DFT results

crystal & symmetry & theory & result \\
\hline
RbNaNb2O6 & R3m & HSE06 & computed E$_g$^dir 3.83 eV \\
BaGaH$_5$ (barium gallium hydride) & R32 & r²SCAN & computed E$_g$^dir 3.46 eV \\
PbCl2-type ThS$_2$ & - & HSE06 & computed E$_g$^dir 1.84 eV \\
KSbO$_2$ & C2/c & HSE06 & computed E$_g$^dir 3.06 eV; bandgap calculated with spin–orbit coupling (SOC) 3.03 eV; crystal density 4.10 g/cm³; energy relative to competing phases -34 meV atom⁻¹ \\